[r2SCAN meta-GGA] Cl solute at the (21-31) twin boundary in hexagonal close-packed Ru, solute on the Ru site 0.8 Å away from the interface plane, boundary area of 0.93 nm² per solute atom (remark: this method missed its lab check): segregation energy relative to a substitutional site in bulk Ru (negative = favorable segregation) = -1.57 eV
[DFT (PBEsol)] Ta at the coincidence interface of Ru(0001) with N-terminated wurtzite AlN(000-1), one solute atom per 0.76 nm², matched at 4:3 surface cells, rotated by 30°, AlN strained by 0.5% and 0.5% (remark: not checked against measurements; an idealized interface, with no sites tried inside the AlN): ΔE_seg for the most stable segregation site, bulk Ru substitutional reference (negative = attractive) = -1.55 eV
[r2SCAN meta-GGA] Sn segregated to the coincidence interface between Ru(0001) and Ta-terminated TaN(0001) in the WC structure, one solute atom per 1.01 nm², with TaN strained 2.2% and 2.2% to fit a 16:13 surface-cell match at 13.9° rotation (remark: not checked against measurements; an idealized interface, with no sites tried inside the TaN): ΔE_seg for the most stable segregation site, bulk Ru substitutional reference (negative = attractive) = -0.46 eV
[r2SCAN meta-GGA] Ti at the coincidence interface of Ru(0001) with β-Si3N4(0001), Ru replaced by a solute atom 1.1 Å from the interface, coverage one solute per 1.58 nm², 25 and 3 surface cells matched, relative rotation 30°, Si3N4 strained 2.6% and 2.6% (remark: not checked against measurements; an idealized interface, with no sites tried inside the Si3N4): segregation energy relative to a substitutional site in bulk Ru (negative = favorable segregation) = -0.41 eV
[r2SCAN meta-GGA] Ag at the coincidence interface of Ru(0001) with O-terminated α-quartz SiO2(0001), one solute atom per 0.82 nm², matched at 13:4 surface cells, rotated by 13.9°, SiO2 strained by -0.9% and -0.9% (remark: not checked against measurements; an idealized interface, with no sites tried inside the SiO2): ΔE_seg for the most stable segregation site, bulk Ru substitutional reference (negative = attractive) = -1.61 eV
[DFT (PBEsol)] Zr segregant at the N-terminated Ru(0001)/TiN(111) coincidence interface, one solute atom per 1.01 nm², with TiN strained 0.3% and 0.3% to fit a 16:13 surface-cell match at 13.9° rotation (remark: not checked against measurements; an idealized interface, with no sites tried inside the TiN): ΔE_seg for the most stable segregation site, bulk Ru substitutional reference (negative = attractive) = -2.87 eV
[r²SCAN+rVV10] Cl-doped Ru(0001)/bilayer graphene coincidence interface, 1 solute atom/0.82 nm², supercell matching 13:16 surface cells, rotation θ = 13.9°, ε(graphene) = -1%, -1% (remark: not checked against measurements; an idealized interface, with no sites tried inside the graphene): ΔE_seg for the most stable segregation site, bulk Ru substitutional reference (negative = attractive) = -3.10 eV